Computed values

compound	space group	case	functional	formation energy [eV per atom]
Gd<sub>2</sub>Ti<sub>0.25</sub>Sn<sub>1.75</sub>O<sub>7</sub>	Fd-3m	random substitutional alloy	DFT-r2SCAN	-2.90